Calculated properties

[r2SCAN+U] tetragonal FeLi2F4 in I4/m: net magnetization = 0.00 Bohr magnetons per atom
[r²SCAN] rhombohedral ZnCaSiP2Te in R3m: net magnetization = 0.00 Bohr magnetons per atom